Compound & Symmetry & System & Functional & Result & experimental value \\
\hline
KCuTe₂ & P4/nmm, #129 & - & DFT (r2SCAN) & width of the clear window above the lowest plasmon 0.44 eV; width of the hyperbolic range of photon energy 2.36 eV; chroma C* 29; lightness L* 75; redness a* -10; yellowness b* 28 & - \\
SrPt₉Sb₂P₃ & P6₃/mmc, #194 & - & DFT (r2SCAN) & volume 19 Å³/atom & - \\
LiSn & Pm3̄m, #221 & wavelength: 800, thickness: 10 & DFT-PBEsol & yellowness b* 11; chroma C* 11; share of sunlight that a flat surface absorbs 10 %; transmittance of daylight through a film 10 nm thick 40 %; width of the hyperbolic range of photon energy 0.00 eV; contrast of the reflectance between polarisations at 800 nm 0 points & - \\
Na2AuSbTe4 & I-42m & - & r²SCAN+rVV10 & density 6.27 g/cm³; energy above competing phases 144 meV/atom; cohesive energy 2.72 eV/atom; states at Fermi level 0.18 per eV per atom & - \\
ordered Ba₀.₅Sr₀.₅Ni₂P₂ & P4/mmm, #123 & - & DFT (r2SCAN) & width of the hyperbolic range of photon energy 0.00 eV; chroma C* 10; lightness L* 66; redness a* 7; yellowness b* 7; least plasma energy over polarisations 2.94 eV & - \\
BaIn₂Te₄ & Ama2, #40 & - & r²SCAN+rVV10 & calculated band gap 1.5 eV & - \\
Ba₂BiBrCl₆ & Immm, #71 & - & hybrid DFT (HSE06) & calculated least direct gap 3.33 eV & - \\
Li₂CaSnSe₄ & I4̄2m, #121 & - & r²SCAN, of the electrons alone, at long wavelengths & refractive index 2.373; birefringence 0.066 & - \\
HfWC₂ & P6₃/mmc, #194 & - & DFT-PBEsol & density 14.57 g/cm³; states at Fermi level 0.03 per eV per atom & - \\
SrBi₂O₆ & P3̄1m, #162 & - & hybrid DFT (HSE06) & calculated band gap 2.5 eV & optical gap = 2.0 eV (diffuse reflectance) \\
Mg₂ScNbO₆ & R3, #146 & - & r²SCAN+rVV10 & net moment 0.0 μB/atom & - \\
Ni₃SnSbS₂ & R3̄m, #166 & - & DFT (r2SCAN) & energy of formation -0.3 eV/atom & - \\